Simulation summary

PBEsol predicts that the (010) surface of HfZrGe2 [Pmc21] (5.3 Å film) has a DOS near E$_F$ (about ±0.2 eV) of 1.184 states/eV per atom.
HSE06 predicts that a neutral hydrogen interstitial defect in Ca$_2$Zn$_3$InGa$_4$ [P-4m2] (30-atom cell) has a DOS near E$_F$ (about ±0.4 eV) of 0.244 states/eV per atom.
LAK gives Ga substituting for Mg (site 1 of 2) in Mg3Pb5S8 [Amm2] (1 in 6) (remark: doubtful: it includes the strain energy of another functional's geometry) a substitution energy E$_{sub}$ of 2.59 eV.
WC predicts that Sn$_2$HfF$_8$ [C2/m] (remark: doubtful: it includes the strain energy of another functional's geometry) has a heat of formation of -3.03 eV/atom.